DFT results

[r²SCAN and HSE06] CuGd3SiS7 in No. 173: ε_∞ = 6.50, lattice contribution to the static dielectric constant = 8.57, refractive index n = 2.55, refractive index anisotropy (Δn) = 0.053, electronic zero-frequency reflectivity R(0) = 0.191, electronic polarizability α_e = 38.1 Å³ per formula unit